Calculated properties

AlCo2U2 (P4/mbm) | r²SCAN | reflectance at 450 nm 56 % | reflectance at 550 nm 61 % | reflectance at 633 nm 62 % | reflectance at 650 nm 62 %
SrMg2Au3 (Cmcm) | r²SCAN | crystal density 8.83 g cm⁻³
CrFeIr (P-6m2) | r²SCAN | main component Vzz of the EFG tensor at Cr 3.99 ×10²¹ V/m² | (Vxx − Vyy)/Vzz at the Cr site 0.00 | magnitude of the Cr quadrupole coupling constant 14.5 MHz | highest-frequency Cr NQR line 7.23 MHz | main component Vzz of the EFG tensor at Fe 2.24 ×10²¹ V/m² | (Vxx − Vyy)/Vzz at the Fe site 0.00
AgGa (P-6m2) | r²SCAN | resistivity–mean free path product along the worst axis 10.7 ×10⁻¹⁶ Ω m²
ClEu2H2I (P4mm) | r²SCAN | europium 5d occupation number per atom 1.2 | VBM-referenced center of mass of the occupied Eu 5d partial DOS -4.58 eV | europium 4f occupation number per atom 7.0 | VBM-referenced center of mass of the occupied Eu 4f partial DOS -0.12 eV | hydrogen 1s occupation number per atom 1.2 | VBM-referenced center of mass of the occupied H 1s partial DOS -4.07 eV
AsBa2Fe4P3 (Amm2) | r²SCAN | mean Bader charge on barium atoms 1.34 e | mean Bader charge on iron atoms 0.54 e | mean Bader charge on arsenic atoms -1.16 e | mean Bader charge on phosphorus atoms -1.23 e
lanthanum fluorosulfide (LaSF) (P63/mmc) | r²SCAN | splitting of the top two valence bands 0.14 eV
V6PtAu (Pm-3) | r²SCAN (remark: With all its spins parallel, the crystal lies 32 meV per spin above this order in r2SCAN, which is far less than in the model. So its spins don't follow the model, and none of these values can be relied on) | mean local plus induced spin moment per V atom 1.1 μ_B
Au3CaPd (Cmcm) | r²SCAN | volume 20.1 A^3/atom
Pt2PdAl (P4/mbm) | r²SCAN | volume 14.8 A^3/atom
AuCa5Zn2 (I4/mcm) | r²SCAN | bulk modulus B 34 GPa
Ge2PS3Y6 (C2/m) | r²SCAN | real part of the relative permittivity at 633 nm 4.8 | absorptive part ε2 of the complex permittivity for 633 nm light 9.0
LaAuAl4Ge2 (R-3m) | r²SCAN | ⟨V_Bader⟩(La) 23.4 Å³ | ⟨V_Bader⟩(Au) 39.4 Å³ | ⟨V_Bader⟩(Al) 8.6 Å³ | ⟨V_Bader⟩(Ge) 34.7 Å³
CuPdSb2Sr (I-4m2) | r²SCAN | mean Bader charge on strontium atoms 1.43 e | mean Bader charge on palladium atoms -0.61 e | mean Bader charge on copper atoms -0.01 e | mean Bader charge on antimony atoms -0.41 e
B6Ba3Ge2O16 (P-1) | r²SCAN | energy above hull (E_hull) 0.0 meV per atom | cohesive energy 6.26 eV/atom | crystal density 4.54 g cm⁻³
C22H34Al2N2 (P-1) | r²SCAN+rVV10 | ⟨V_Bader⟩(N) 13.9 Å³ | ⟨V_Bader⟩(H) 6.9 Å³ | ⟨V_Bader⟩(Al) 4.8 Å³ | ⟨V_Bader⟩(C) 12.0 Å³
CrIr9W2 (P4/mmm) | r²SCAN | E_f -0.31 eV/atom
Al3Cu2Hf2NiSc (Amm2) | r²SCAN | E_f -0.54 eV/atom
Ir2RuZn (P4/mmm) | r²SCAN (remark: metallic, and in good metals electrons carry most of the heat) | Pugh ratio (K/G) 1.89 | speed of sound (longitudinal) 5.31 km s⁻¹ | sound velocity vT (shear mode) 2.96 km s⁻¹ | average elastic wave velocity vm 3.29 km s⁻¹ | Debye temperature TD 408 K | κL,min 1.1 W/(m·K)
Cu2LiP2Sm (P-3m1) | r²SCAN | abs. cross section per particle volume (small sphere in water, 400–700 nm) 12 μm²/μm³ | abs. cross section per particle volume (small sphere in water, 700–1350 nm) 4.1 μm²/μm³
ScCmSe3 (Cmcm) | r²SCAN | E_f -2.02 eV/atom
Nb2Si (Pnma) | r²SCAN | shortest Nb–Si bond length 2.56 Å
Ca2GaNi2 (Immm) | r²SCAN | bulk modulus B 59 GPa
ScCrPd6 (P4/mmm) | r²SCAN | calculated E_gap 0.00 eV